{"compound": "Sc₃RhGaAl₂Sn₂", "space_group": "Amm2, orthorhombic", "method": "PBEsol", "electronic density of states near the Fermi level (within about 0.4 eV) [states/eV per atom]": 0.380, "Voigt–Reuss–Hill shear modulus [GPa]": 58.70, "VRH Young's modulus [GPa]": 145.7, "largest normal-mode wavenumber at the simulation cell's Brillouin-zone center [cm⁻¹]": 349.6, "Poisson's ratio ν_H in the Hill approximation": 0.241, "longitudinal sound velocity v_l (polycrystalline) [km s⁻¹]": 5.439}